| crystal | space group | method | heat of formation [eV per atom] | experimental value |
|---|---|---|---|---|
| NbTaO2N2 | P2_1 | r²SCAN | -2.09 | - |
| MnCo2Ga8 | Cmmm | r²SCAN | -0.15 | - |
| Zn2TeSe | R3m | r2SCAN+rVV10 | -0.65 | - |
| ZrCaSb | P4/nmm | r²SCAN | -0.92 | - |
| HfSiO4 | I4_1/amd | r²SCAN | -3.45 | formation enthalpy -2050.6 kJ/mol, or -3.5422 eV/atom (hafnon (zircon structure), 298 K, drop solution calorimetry) |
| Al2InN3 | Cmc2_1 | r²SCAN | -1.11 | - |
| Ba2YTaO6 | I4/m | r²SCAN | -3.48 | - |
| trirutile NiSb2O6 | - | r²SCAN | -1.52 | - |
| TiZn | P4/mmm | r²SCAN | -0.26 | - |
| CaF2-type CoSi2 | - | r²SCAN | -0.40 | formation enthalpy -102.8 kJ/mol |
| Y8CN3 | R-3m | r²SCAN | -1.03 | - |
| B1 BiLa | - | r2SCAN+rVV10 | -1.30 | formation enthalpy -53 kcal/mol (NaCl type) |